{"compound": "reaction CHC(O)CC(O)O* + O* → CC(O)CC(O)O* + OH* on the Ir(100) surface", "method": "optB88-vdW//rev-vdW-DF2", "remark": "not checked against measurements", "reaction energy (each species adsorbed separately) [eV]": 0.25}